DFT results

Within DD-RSH-CAM, Be_Si in CN4Si2 in No. 41 is found to have a closest beryllium–nitrogen distance, charge state +3 of 1.51 Å, a Be displacement from the ideal lattice site, charge state +3 of 0.78 Å, a closest beryllium–nitrogen distance, charge state +2 of 1.53 Å, a Be displacement from the ideal lattice site, charge state +2 of 0.78 Å, a closest beryllium–nitrogen distance, charge state +1 of 1.64 Å and a Be displacement from the ideal lattice site, charge state +1 of 0.08 Å.